Calculated properties

TiIrRhCd (I$\bar{4}$m2) (at the lattice parameters of TiIrRhIn) was studied in HSE12, where its calculated band gap equals 0.00 eV.